First-principles data

Formula, Case, Theory, Remark, C_Q(⁶⁷Zn) [MHz], Electric-field-gradient (EFG) asymmetry η
InGaZnO₄ (amorphous), "Zn atom (bonded to 5 O; 3.04 Å from the defect) at an O vacancy holding one H (charge +1; as H on metal; the missing O was bonded to 2 In and 1 Zn; nearest metals In at 2.1 Å, In at 2.1 Å, Zn at 2.3 Å, Ga at 2.9 Å and Zn at 3.1 Å)", r2SCAN, such values missed their lab check; a learned potential made the glass; the structure isn't a minimum in HSE06, 21.8, 0.18